YAl3N4 (yttrium aluminum nitride) [Cm], point defect Re_Y, chemically ordered alloy
functional: r2SCAN with HSE06 band edges
remark: a charge may not be stable
lowest stable charge: -2 e

ordered In0.5Al0.5P [P-4m2], point defect B_i
functional: DD-RSH-CAM
remark: a charge may not be stable; a lower state may be missing; a further charge may be stable; this method missed its lab check
lowest stable charge: -2 e

ordered AlSb0.5As0.5 [P-4m2], point defect Mo_Al, chemically ordered alloy
functional: DD-RSH-CAM
remark: a charge may not be stable
lowest stable charge: -1 e

ordered Mg0.125Zn0.875Se [F-43m], point defect Ti_i, chemically ordered alloy
functional: r2SCAN with HSE06 band edges
remark: a lower state may be missing; a further charge may be stable
lowest stable charge: 0.00 e

silicon carbodiimide nitride [Aea2], point defect Fe_i
functional: HSE06
remark: a lower state may be missing; a charge may not be stable; the carriers may be the host's own; this method missed its lab check
lowest stable charge: -3 e

corundum-type gallium oxide, point defect Rh_Ga
functional: HSE06
lowest stable charge: 0.00 e

Zn2SnO4 [P4122], interstitial As
functional: DD-RSH-CAM
remark: a lower state may be missing; this method missed its lab check
lowest stable charge: 0.00 e

YAG (YAG) [Ia-3d], point defect Ir_Y
functional: r2SCAN with HSE06 band edges
lowest stable charge: -2 e